First-principles data

RbAgTe (Pmma) / a calculation of effective masses (r²SCAN on HSE06+D3's structure, without spin-orbit coupling) / avg. mh* 0.74 m0 / m*_DOS,e 0.66 m0 / m*e along the lightest axis 0.22 m0 / heaviest principal electron mass 0.97 m0 / CB to CB+1 separation ΔE at the CBM k-point 0.57 eV / hole density-of-states effective mass 0.81 m0
K2MgBeF6 (Fm-3m, #225) / r²SCAN, of the electrons alone, at long wavelengths / refr. index 1.463 / birefringence 0.000
SrTi2SnO6 (R3m, #160) / r²SCAN with independent particles and HSE06's gap, at 589 nm / birefringence at 589 nm (if below the direct band gap) 0.173 / n at 589 nm (for ħω < direct Eg) 2.51
BeWN2 (P63mc, #186), temperature: 300 / r²SCAN / lattice contribution to the thermal conductivity at 300 K (directional average, single isotope per element, r2SCAN + BTE) 44.54 W/(m K) / relative weight of four-phonon processes in the scattering of heat-conducting phonons at 300 K (r2SCAN Boltzmann transport) 3 % / phonon MFP at 50% of cumulative κL at 300 K from the Boltzmann transport equation with r2SCAN 80.9 nm
cubic antiperovskite Na3HTe, carriers: holes / a thermal average over PBEsol's bands (fitted to HSE06's, with spin-orbit coupling) / valence-band conductivity effective mass based on HSE06 bands 1.212 m0
YSiI (P-3m1), wavelength: 633, thickness: 10 / PBE / CIELAB chroma C*ab 9 / solar absorptivity of a planar surface 53 % / luminous transmittance T_lum at a film thickness of 10 nm 64 % / width of the spectral range with hyperbolic behavior 1.43 eV
AgSnSb3Te3 (R3m) / r²SCAN+rVV10 / width of the spectral range with hyperbolic behavior 0.00 eV / CIELAB chroma C*ab 1 / lightness in CIE L*a*b* colour space 92 / a* (+ red, − green) 0.00 / CIELAB b* -1 / lowest of the three principal plasma energies 1.63 eV
LiSr2Ge3 (P6/mmm, #191) / r²SCAN / width of the spectral range with hyperbolic behavior 0.07 eV / CIELAB chroma C*ab 1 / lightness in CIE L*a*b* colour space 69 / a* (+ red, − green) 0.00 / CIELAB b* 1 / lowest of the three principal plasma energies 1.63 eV
zinc indium selenide (I-4, #82), temperature: 300, bands: hse06, carriers: holes, doping: 19 / phonons at Γ and the response to a field (r²SCAN) / zero-frequency dielectric constant ε(0) given to AMSET 10.1 / effective phonon energy for polar optical scattering 25 meV
Sr5Hg2Si (I4/mcm) / r²SCAN / maximum local magnetic moment 0.08 Bohr magnetons / saturation magnetisation μ_0M_s 0.06 T / spin polarization ratio at the Fermi energy (absolute value) 62 %
Ni2Hf2SeS3 (P3m1, #156), temperature: 600, doping: 21 / a relaxation time of 10 fs in r²SCAN with spin-orbit coupling / maximum n-type power factor at 600 K (τ = 10 fs) 60.8 μW/(cm K²) / maximum p-type power factor at 600 K (τ = 10 fs) 11.2 μW/(cm K²)
HgZn3Se4 (Pmm2, #25) / r²SCAN+rVV10 / E_form -0.67 eV/atom
Li2ZnO2 (P-4m2, #115) / the Bethe-Salpeter equation (on r²SCAN's bands) / Bethe-Salpeter binding energy Eb of the first singlet exciton 0.571 eV / energy separation from S1 to the first bright excitonic state 0.000 meV / total oscillator strength per unit volume of the lowest-energy bright exciton 2.59 per nm³ / first bright exciton's oscillator strength in its most strongly absorbed polarisation 3.9 per nm³ / singlet–triplet exchange splitting of the lowest exciton 122.4 meV
Ti2ZnN MAX phase / r²SCAN / mean atomic volume 13.1 Å^3/atom
Bi2ZnO3Cl2 (Pnma, #62) / HSE06 / calculated energy band gap 4.98 eV
LiF (P42/mnm), compare: structure / LDA against the same structure / relative energy ΔE_LDA with respect to the trial's reported lower-energy structure 60 meV per atom